Calculated properties

| Compound | Case | Method | Pyridine ligand spin population (Hirshfeld) |
|---|---|---|---|
| gaseous Hf(OMe)4(py)⁻ | doublet, anion of: tetramethoxo(pyridine)hafnium | ωB97X-D3(BJ) | 0.95 |